transition-state theory on rev-vdW-DF2//r2SCAN+rVV10 predicts that Hf(NO3)4 adsorbed on a full inhibitor layer of butanethiol (bound by BuSH → C4H9S* + ½ H2; 6.1 per nm²) on bare W(110) (1.48 nm² cell) (remark: not checked against measurements; the adsorbed precursor is ionized, so this holds only at about one per cell; with estimated vibrations) has an Arrhenius activation energy E_a,des for desorption of the intact molecule, T = 250 °C of 0.71 eV, a common logarithm of k_des in s⁻¹ for the molecularly adsorbed species leaving intact at 150 °C of 9.1, a common logarithm of k_des in s⁻¹ for the molecularly adsorbed species leaving intact at 250 °C of 10.8 and a common logarithm of k_des in s⁻¹ for the molecularly adsorbed species leaving intact at 350 °C of 11.9.

transition-state theory on optB88-vdW//r2SCAN+rVV10 gives trimethylindium adsorbed on a full inhibitor layer of aniline (bound by aniline + OH* → C6H6N* + H2O; 4.2 per nm²) on amorphous HfO2 with 6.7 OH per nm² (1.19 nm² cell) (remark: not checked against measurements; one patch of a glass that a learned potential made; with estimated vibrations) an Arrhenius activation energy E_a,des for desorption of the intact molecule, T = 250 °C of 0.63 eV, a common logarithm of k_des in s⁻¹ for the molecularly adsorbed species leaving intact at 150 °C of 8.8, a common logarithm of k_des in s⁻¹ for the molecularly adsorbed species leaving intact at 250 °C of 10.3 and a common logarithm of k_des in s⁻¹ for the molecularly adsorbed species leaving intact at 350 °C of 11.2.

transition-state theory on r2SCAN+rVV10 predicts that tris(acetylacetonato)ruthenium adsorbed on a full inhibitor layer of aniline (bound by aniline → C6H6N* + ½ H2; 1.9 per nm²), less one molecule per cell, on clean Ru(0001) surface (A = 1.57 nm² per cell) (remark: not checked against measurements; with estimated vibrations) has an Arrhenius activation energy E_a,des for desorption of the intact molecule, T = 250 °C of 3.34 eV, a log10 of the pre-exponential for desorption of the adsorbed molecule without reaction, in s⁻¹, at 250 °C of 24.1, a common logarithm of k_des in s⁻¹ for the molecularly adsorbed species leaving intact at 150 °C of -15.7, a common logarithm of k_des in s⁻¹ for the molecularly adsorbed species leaving intact at 250 °C of -8.1 and a common logarithm of k_des in s⁻¹ for the molecularly adsorbed species leaving intact at 350 °C of -2.9.

transition-state theory on rev-vdW-DF2//r2SCAN+rVV10 predicts that butanal adsorbed on bare cubic TaN(100), distorted (1.54 nm² cell) (remark: not checked against measurements; a bond of the adsorbed molecule is much longer than in the gas; its electronic state is in doubt; the ideal slab's distortion is peculiar to this cell) has an Arrhenius activation energy E_a,des for desorption of the intact molecule, T = 250 °C of 2.22 eV, a common logarithm of k_des in s⁻¹ for the molecularly adsorbed species leaving intact at 150 °C of -7.1, a common logarithm of k_des in s⁻¹ for the molecularly adsorbed species leaving intact at 250 °C of -2.0, a common logarithm of k_des in s⁻¹ for the molecularly adsorbed species leaving intact at 350 °C of 1.4 and a common logarithm of k_des in s⁻¹ for the molecularly adsorbed species leaving intact at 450 °C of 3.9.

transition-state theory on optB88-vdW//r2SCAN+rVV10 predicts that MoCl5 adsorbed on a full inhibitor layer of phenylphosphonic acid (bound by PhPO3H2 + OH* → PC6H6O3* + H2O; 3.6 per nm²), less one molecule per cell, on amorphous Al2O3 with 7.2 OH/nm² (A = 1.11 nm² per cell) (remark: not checked against measurements; one patch of a glass that a learned potential made; the reference layer relaxed to a lower form; the slab has a lower form; with estimated vibrations) has an Arrhenius activation energy E_a,des for desorption of the intact molecule, T = 400 °C of 1.19 eV, a common logarithm of k_des in s⁻¹ for the molecularly adsorbed species leaving intact at 250 °C of 7.7, a common logarithm of k_des in s⁻¹ for the molecularly adsorbed species leaving intact at 400 °C of 10.3 and a common logarithm of k_des in s⁻¹ for the molecularly adsorbed species leaving intact at 550 °C of 11.9.

transition-state theory on optB88-vdW//r2SCAN+rVV10 predicts that H2 adsorbed on a full inhibitor layer of dichlorodimethylsilane (bound by SiMe2Cl2 + H* → SiC2H6Cl* + HCl; 2.8 per nm²) on amorphous SiO2 with 4.1 OH/nm² (A = 1.45 nm² per cell) (remark: r2SCAN+rVV10 missed its lab check on layers' densities and losses; one patch of a glass that a learned potential made; the slab has a lower form) has an Arrhenius activation energy E_a,des for desorption of the intact molecule, T = 250 °C of 0.01 eV, a common logarithm of k_des in s⁻¹ for the molecularly adsorbed species leaving intact at 150 °C of 12.4, a common logarithm of k_des in s⁻¹ for the molecularly adsorbed species leaving intact at 250 °C of 12.5, a common logarithm of k_des in s⁻¹ for the molecularly adsorbed species leaving intact at 350 °C of 12.5 and a common logarithm of k_des in s⁻¹ for the molecularly adsorbed species leaving intact at 450 °C of 12.5.

transition-state theory on optB88-vdW//r2SCAN+rVV10 predicts that H2 adsorbed on TiN(111), with a full layer of O in the places of the next N, and H on one O in three, carrying the product of O-H* + Ru(EtCp)(NC4H4) → O-Ru(EtCp)* + pyrrole (A = 0.93 nm² per cell) (remark: not checked against measurements; the precursor's own reaction is doubtful) has an Arrhenius activation energy E_a,des for desorption of the intact molecule, T = 250 °C of 0.05 eV, a common logarithm of k_des in s⁻¹ for the molecularly adsorbed species leaving intact at 150 °C of 12.5, a common logarithm of k_des in s⁻¹ for the molecularly adsorbed species leaving intact at 250 °C of 12.6, a common logarithm of k_des in s⁻¹ for the molecularly adsorbed species leaving intact at 350 °C of 12.7 and a common logarithm of k_des in s⁻¹ for the molecularly adsorbed species leaving intact at 450 °C of 12.7.

transition-state theory on r2SCAN+rVV10 gives bis(cyclopentadienyl)cobalt adsorbed on disordered RuO2 layer on Ru(0001), with 3.8 OH per nm² (a model of ruthenium's native oxide) (1.57 nm² cell) (remark: not checked against measurements; crowded by its periodic images; one patch of a glass that a learned potential made; the adsorbed molecule is an ion) an Arrhenius activation energy E_a,des for desorption of the intact molecule, T = 250 °C of 2.15 eV, a log10 of the pre-exponential for desorption of the adsorbed molecule without reaction, in s⁻¹, at 250 °C of 18.8, a common logarithm of k_des in s⁻¹ for the molecularly adsorbed species leaving intact at 150 °C of -6.8, a common logarithm of k_des in s⁻¹ for the molecularly adsorbed species leaving intact at 250 °C of -1.9, a common logarithm of k_des in s⁻¹ for the molecularly adsorbed species leaving intact at 350 °C of 1.4 and a common logarithm of k_des in s⁻¹ for the molecularly adsorbed species leaving intact at 450 °C of 3.8.